First-principles data

BEEF-vdW run on IrRhIn2 in Fm-3m finished: incompressibility = 152 GPa